First-principles data

| Formula | Symmetry | Case | Functional | Remark | Result |
|---|---|---|---|---|---|
| BaAl4S7 | Pmn21 | P substituting for S (site 3 of 4), 1 in 14 | LDA | - | net spin moment of the cell 1 μB; largest spin moment on one atom 0.260 μB |
| LaPdGa5 | P4/mmm | Ce(La), 1 of 4 replaced | SOGGA | - | density of states within about 0.4 eV of the Fermi level 0.543 states/eV per atom |
| Sc2TiMnSi2 (001) | P-4m2 | 14.1 Å thick | LDA | doubtful: it includes the strain energy of another functional's geometry | surface energy 1.3 J/m² |
| SrCuGe (11-20) | P-6m2 | 12.5 Å thick | TM | - | calculated band gap 0.0 eV |
| PbC2N2S2 | C2/c | neutral N interstitial, 28-atom cell | PBEsol | - | net spin moment of the cell 1 μB; largest spin moment on one atom 0.182 μB |
| W6Mo | I4/mmm | (100) surface, 6.3 Å film | HSE06 | doubtful: the cells may differ in a second way, such as a distortion that only some of them made, so their differences needn't come from the stated change | density of states within about 0.2 eV of the Fermi level 0.801 states/eV per atom |
| Ca2Cu2Ga (100) | Immm | 8.5 Å thick | mBEEF | doubtful: it includes the strain energy of another functional's geometry | surface energy 0.9 J/m² |
| ordered Zr0.8Ti0.2C | R-3m | N(i)⁰, 30 atoms/cell | HSE03+SOC | - | density of states within about 0.4 eV of the Fermi level 0.134 states/eV per atom |
| YbCuPbSe3 | Cmcm | - | SOGGA | - | density of states within about 0.4 eV of the Fermi level 0.656 states/eV per atom |
| MgPd4In3 | I4/mmm | neutral Mg vacancy, 32-atom cell, from the pure elements | optB86b-vdW | doubtful: it includes the strain energy of another functional's geometry | formation energy 2.3 eV |
| Cd4ZnSe3S2 | C2 | - | PET-OMat-S (machine-learned potential) | - | transverse speed of sound in a polycrystal 1.925 km/s; elastic Debye temperature 214.4 K |
| Sc3SnO | P4/mbm | - | PBEsol | - | density of states within about 0.2 eV of the Fermi level 0.875 states/eV per atom |
| PtAg | R-3m | - | TM | - | density of states within about 0.2 eV of the Fermi level 0.674 states/eV per atom; mean Fermi velocity 5.332 10⁵ m/s |
| RuCuAl6 | P2/m | V(Cu)⁰, 32 atoms/cell | r2SCAN | - | mean outward shift of the defect site's first shell of neighbours -0.033 Å; largest shift of a host atom 0.106 Å |
| ZrTi4Ir | C2/m | Hf(Ti) (13-fold site), 1 of 24 replaced | LDA | doubtful: it includes the strain energy of another functional's geometry | substitution energy 0.3 eV |
| Co2PtNi3Al6 | P2/m | - | PBEsol+DMFT | - | largest lasting moment of a d shell in the paramagnet 0.380 μB; largest instantaneous moment of a d shell 1.351 μB; mass enhancement of the quasiparticles 1.502 |
| Ga16RhSe15 | P3m1 | - | r2SCAN+D3(BJ) | - | lattice constant a 7.522 Å; lattice constant c 15.45 Å |
| RhAl2 (10-10) | P-62m | 12.3 Å thick | HSE06 | - | work function 4.6 eV |
| Ba5As2 (001) | C2/c | 12.9 Å thick | MS1 | doubtful: it includes the strain energy of another functional's geometry | surface energy 0.4 J/m² |
| CaNi3CuAg | Amm2 | - | BEEF-vdW | - | density of states within about 0.4 eV of the Fermi level 1.007 states/eV per atom |
| IrNi3Ge2 | Pmc2_1 | Al(Ge) (next to 4 Ir and 5 Ni), 1 of 8 replaced | r2SCAN | - | density of states within about 0.4 eV of the Fermi level 0.459 states/eV per atom |
| AuSb | R-3m | - | PBEsol | - | volume 23 Å³ per atom |
| Rh5Ge3 | Pbam | - | SevenNet-0 (machine-learned potential) | - | formation energy -0.5 eV per atom |
| RbRuCl6 | R-3m | Br substituting for Cl, 1 in 24 | evGW0@r2SCAN | - | calculated widest gap near the Fermi level 2.934 eV; calculated gap between filled and empty levels 2.934 eV |
| Ba2GaSn6 | Fm-3m | Si(Ga), 1 of 4 replaced | vdW-DF-cx | doubtful: it includes the strain energy of another functional's geometry | substitution energy 0.7 eV |
| TaNb2WS8 | Pmm2 | Sb substituting for S (next to 1 Nb and 2 Ta), 1 in 16 | GAM | - | density of states within about 0.4 eV of the Fermi level 0.510 states/eV per atom |
| NaICl2 | R-3m | - | r2SCAN | - | lattice constant a 4.338 Å; lattice constant c 23.36 Å |
| La4SnSe3 (100) | I4/mmm | 6.1 Å thick | r2SCAN | - | surface energy 0.6 J/m² |
| LaFe3Ge2 | P63/mmc | neutral O interstitial, 36-atom cell | HSE06 | doubtful: the cell's symmetry or starting geometry may have kept it from a lower structure | density of states within about 0.4 eV of the Fermi level 0.386 states/eV per atom |
| Ba2LaRuO6 | R-3 | La(Ba)⁰, 30 atoms/cell | HSE06 | not the ground state | calculated gap between filled and empty levels 0.188 eV; net spin moment of the cell 8 μB; largest spin moment on one atom 1.852 μB |
| Mn3Cu3Se8 | R-3m | Mn(Cu)⁰ (4-fold site), 28 atoms/cell | r2SCAN | - | density of states within about 0.4 eV of the Fermi level 0.455 states/eV per atom; spin polarisation near the Fermi level 52.58 %; net spin moment of the cell 22.9 μB; largest spin moment on one atom 4.077 μB |
| Ti2Se (100) | C2/m | 6.9 Å thick | PBEsol | - | work function 4.1 eV |